Q: What does PW6B95-D3(BJ)//ωB97X-D3(BJ) give for a gas-phase ligand-exchange intermediate (reactants HfH(CH3O)3 + BH3, products HfH2(CH3O)2 + BH2OCH3) (2S+1 = 1, both reactant-side and product-side bonds present) (remark: not checked against measurements)?
A: The H − H(separated reactants) at 298 K is -128.7 kJ mol⁻¹.

Q: What does r²SCAN-D4//ωB97X-D3(BJ) give for the association complex formed by TaH3F2 and AlH3 in the gas phase before they exchange ligands to yield TaH4F and AlH2F (2S+1 = 1) (remark: not checked against measurements)?
A: The H − H(separated reactants) at 298 K is -139.8 kJ mol⁻¹.

Q: What does r²SCAN-D4//ωB97X-D3(BJ) give for the reactant complex of the gas-phase abstraction Ir(EtCp)(CO)2 + Cl → Ir(cyclo[C(CH2CH2)CHCHCHCH])(CO)2 + HCl (calculated as a doublet) (remark: not checked against measurements)?
A: The H − H(separated reactants) at 298 K is -144.1 kJ mol⁻¹.

Q: What does PBE0-D3(BJ)//ωB97X-D3(BJ) give for the association complex formed by RhCl(PF3)2 and Al(C2H5)3 in the gas phase before they exchange ligands to yield Rh(C2H5)(PF3)2 and Al(C2H5)2Cl (2S+1 = 1) (remark: not checked against measurements)?
A: The H − H(separated reactants) at 298 K is -147.7 kJ mol⁻¹.

Task: estimate the r²SCAN-D4//ωB97X-D3(BJ) result for the product complex of the gas-phase protolysis InCp + HBr → InBr + CpH (2S+1 = 1) (remark: not checked against measurements).
Answer: H − H(separated reactants) at 298 K -71.2 kJ mol⁻¹

Q: What does r²SCAN-D4//ωB97X-D3(BJ) give for the encounter complex in the gas-phase protolytic reaction of WO2Cl2 with CH3SH yielding WO2(CH3S)Cl and HCl (2S+1 = 1) (remark: not checked against measurements)?
A: The H − H(separated reactants) at 298 K is -44.9 kJ mol⁻¹.

Task: estimate the PBE0-D3(BJ)//ωB97X-D3(BJ) result for the reactant complex (RC) for the insertion reaction WOCl4 + SiHCl → WO(SiHCl2)Cl3 in the gas phase (2S+1 = 1) (remark: not checked against measurements).
Answer: H − H(separated reactants) at 298 K -80.5 kJ mol⁻¹

Task: estimate the ωB97M-V//ωB97X-D3(BJ) result for the exit-channel complex of the gas-phase BCl2CH2CH3 + Zn(C2H5)2 → BCl(CH2CH3)2 + Zn(C2H5)Cl ligand exchange (2S+1 = 1) (remark: not checked against measurements).
Answer: H − H(separated reactants) at 298 K -130.8 kJ mol⁻¹

Task: estimate the PW6B95-D3(BJ)//ωB97X-D3(BJ) result for an oxidative-addition intermediate in the homogeneous gas reaction between RuH2(PF3)3 and SiH4 that produces RuH3(SiH3)(PF3)3 (2S+1 = 1, both reactant-side and product-side bonds present) (remark: not checked against measurements).
Answer: H − H(separated reactants) at 298 K -115.5 kJ mol⁻¹

Task: estimate the ωB97M-V//ωB97X-D3(BJ) result for the reactant complex of the gas-phase protolysis RhF6 + H2O2 → Rh(OOH)F5 + HF (quartet) (remark: not checked against measurements).
Answer: H − H(separated reactants) at 298 K -250.2 kJ mol⁻¹

Task: estimate the PBE0-D3(BJ)//ωB97X-D3(BJ) result for the encounter complex in the gas-phase protolytic reaction of AlH(CH3)Cl with HCl yielding AlHCl2 and CH4 (2S+1 = 1) (remark: not checked against measurements).
Answer: H − H(separated reactants) at 298 K -29.8 kJ mol⁻¹

Task: estimate the PW6B95-D3(BJ)//ωB97X-D3(BJ) result for the reactant complex of the gas-phase reaction Mo(cyclo[CH2CHCHCHCHCHCH])(CO)2 + Si(CH3)(OSiH3)3 → Mo(cyclo[CH2CHCHCHCHCHCH])(Si(OSiH3)3)(CH3)(CO)2 (singlet; second reactant: a molecular model of a methyl; surface modeled: a low-k organosilicate) (remark: not checked against measurements).
Answer: H − H(separated reactants) at 298 K -121.8 kJ mol⁻¹

Q: What does ωB97M-V//ωB97X-D3(BJ) give for the exit-channel complex of the gas-phase Co(CH2CHCH2)(CO)3 + SiH2I2 → CoI(CO)3 + SiH2ICH2CHCH2 ligand exchange (2S+1 = 1) (remark: not checked against measurements)?
A: The H − H(separated reactants) at 298 K is -36.4 kJ mol⁻¹.

Task: estimate the r²SCAN-D4//ωB97X-D3(BJ) (ωB97X-V for some structures) result for an oxidative-addition intermediate in the homogeneous gas reaction between CoH(PF3)3 and H2 that produces CoH3(PF3)3 (2S+1 = 1, both reactant-side and product-side bonds present) (remark: not checked against measurements).
Answer: H − H(separated reactants) at 298 K -97.6 kJ mol⁻¹

Task: estimate the r²SCAN-D4//ωB97X-D3(BJ) result for a gas-phase ligand-exchange intermediate (reactants RhHF5 + SiH4, products RhH2F4 + SiH3F) (multiplicity 4, sole reacting bonds old Rh-F and new Si-F) (remark: not checked against measurements; a species has a lower, rearranged form).
Answer: H − H(separated reactants) at 298 K -149.6 kJ mol⁻¹

Task: estimate the PBE0-D3(BJ)//ωB97X-D3(BJ) result for the reactant complex of the gas-phase reaction Hf(CH3O)3Cp + SiH(OSiH3)3 → Hf(Si(OSiH3)3)(CH3O)3 + CpH (singlet; second reactant: a molecular model of a hydride; surface modeled: silica) (remark: not checked against measurements).
Answer: H − H(separated reactants) at 298 K -49.4 kJ mol⁻¹